gaseous Ru(allyl)Br(CO)2, name: (allyl)bromodicarbonylruthenium; binary-encounter-Bethe (BEB) theory on G0W0 levels//ωB97X-D3(BJ) (remark: not checked against measurements); peak total electron-impact ionization cross section: 24.2 Å²; electron energy at the peak of the ionization cross section: 74 eV
gaseous GeHI3, name: triiodogermane; binary-encounter-Bethe (BEB) theory on Hartree-Fock orbitals with an ωB97M-V threshold (remark: this method missed its lab check); peak total electron-impact ionization cross section: 18.8 Å²
gaseous V(NMe2)4, name: tetrakis(dimethylamido)vanadium; binary-encounter-Bethe (BEB) theory on G0W0 levels//ωB97X-D3(BJ) (remark: not checked against measurements); peak total electron-impact ionization cross section: 40.6 Å²; electron energy at the peak of the ionization cross section: 73 eV
gaseous ZrCp(NMe2), name: (cyclopentadienyl)(dimethylamido)zirconium; binary-encounter-Bethe (BEB) theory on G0W0 levels//ωB97X-D3(BJ) (remark: not checked against measurements); peak total electron-impact ionization cross section: 28.1 Å²; electron energy at the peak of the ionization cross section: 67 eV
gaseous SiCpCl, name: chloro(cyclopentadienyl)silicon; binary-encounter-Bethe (BEB) theory on Hartree-Fock orbitals with an ωB97M-V threshold (remark: this method missed its lab check); peak total electron-impact ionization cross section: 17.1 Å²
gaseous NH2Br, name: bromoamine; binary-encounter-Bethe (BEB) theory on Hartree-Fock orbitals with an ωB97M-V threshold (remark: this method missed its lab check); peak total electron-impact ionization cross section: 6.57 Å²
gaseous FeCp(SiH3)(CO)2, name: dicarbonyl(cyclopentadienyl)(silyl)iron; binary-encounter-Bethe (BEB) theory on G0W0 levels//ωB97X-D3(BJ) (remark: not checked against measurements); peak total electron-impact ionization cross section: 25.3 Å²; electron energy at the peak of the ionization cross section: 83 eV
gaseous ScCp2Br, name: bromobis(cyclopentadienyl)scandium; binary-encounter-Bethe (BEB) theory on Hartree-Fock orbitals with an ωB97M-V threshold (remark: not checked against measurements); peak total electron-impact ionization cross section: 28.4 Å²; electron energy at the peak of the ionization cross section: 71 eV
gaseous GeH2Et, name: ethyldihydridogermanium; binary-encounter-Bethe (BEB) theory on G0W0 levels//ωB97X-D3(BJ) (remark: this method missed its lab check); peak total electron-impact ionization cross section: 10.8 Å²
gaseous Os(OH)2, name: dihydroxoosmium; binary-encounter-Bethe (BEB) theory on G0W0 levels//ωB97X-D3(BJ) (remark: not checked against measurements; a ground state's spin is unsure); peak total electron-impact ionization cross section: 10.8 Å²; electron energy at the peak of the ionization cross section: 77 eV
gaseous ZnEt(OH), name: ethyl(hydroxo)zinc; binary-encounter-Bethe (BEB) theory on Hartree-Fock orbitals with an ωB97M-V threshold (remark: this method missed its lab check); peak total electron-impact ionization cross section: 9.95 Å²
gaseous B(iPr)3, name: triisopropylborane; binary-encounter-Bethe (BEB) theory on Hartree-Fock orbitals with an ωB97M-V threshold (remark: this method missed its lab check); peak total electron-impact ionization cross section: 26.4 Å²
gaseous GaMe2(tBu), name: (tert-butyl)dimethylgallium; binary-encounter-Bethe (BEB) theory on Hartree-Fock orbitals with an ωB97M-V threshold (remark: this method missed its lab check); peak total electron-impact ionization cross section: 19.9 Å²
gaseous Ti(NCO)(NMe2)3, name: tris(dimethylamido)(isocyanato)titanium; binary-encounter-Bethe (BEB) theory on G0W0 levels//ωB97X-D3(BJ) (remark: not checked against measurements); peak total electron-impact ionization cross section: 34.6 Å²; electron energy at the peak of the ionization cross section: 77 eV
gaseous AlCpH, name: (cyclopentadienyl)hydridoaluminium; binary-encounter-Bethe (BEB) theory on G0W0 levels//ωB97X-D3(BJ) (remark: this method missed its lab check); peak total electron-impact ionization cross section: 15.9 Å²
gaseous Zr(OMe), name: methoxozirconium; binary-encounter-Bethe (BEB) theory on G0W0 levels//ωB97X-D3(BJ) (remark: not checked against measurements); peak total electron-impact ionization cross section: 12.0 Å²; electron energy at the peak of the ionization cross section: 58 eV
gaseous BrCN, name: cyanogen bromide; binary-encounter-Bethe (BEB) theory on Hartree-Fock orbitals with an ωB97M-V threshold (remark: this method missed its lab check); peak total electron-impact ionization cross section: 6.45 Å²
gaseous SbH(tBu)2, name: bis(tert-butyl)hydridoantimony; binary-encounter-Bethe (BEB) theory on G0W0 levels//ωB97X-D3(BJ) (remark: this method missed its lab check); peak total electron-impact ionization cross section: 29.5 Å²
gaseous Al(Me-amd), name: (N,N'-dimethylacetamidinato)aluminium; binary-encounter-Bethe (BEB) theory on G0W0 levels//ωB97X-D3(BJ) (remark: this method missed its lab check); peak total electron-impact ionization cross section: 19.4 Å²
gaseous InCl3, name: indium trichloride; binary-encounter-Bethe (BEB) theory on G0W0 levels//ωB97X-D3(BJ) (remark: this method missed its lab check); peak total electron-impact ionization cross section: 13.6 Å²
gaseous CaF, name: calcium monofluoride; binary-encounter-Bethe (BEB) theory on Hartree-Fock orbitals with an ωB97M-V threshold (remark: this method missed its lab check); peak total electron-impact ionization cross section: 5.25 Å²
gaseous GeF4(py), name: tetrafluoro(pyridine)germanium; binary-encounter-Bethe (BEB) theory on G0W0 levels//ωB97X-D3(BJ) (remark: this method missed its lab check); peak total electron-impact ionization cross section: 19.2 Å²
gaseous GeF4(PMe3), name: tetrafluoro(trimethylphosphine)germanium; binary-encounter-Bethe (BEB) theory on G0W0 levels//ωB97X-D3(BJ) (remark: this method missed its lab check); peak total electron-impact ionization cross section: 19.3 Å²
gaseous SiMeF, name: fluoro(methyl)silicon; binary-encounter-Bethe (BEB) theory on Hartree-Fock orbitals with an ωB97M-V threshold (remark: this method missed its lab check); peak total electron-impact ionization cross section: 6.97 Å²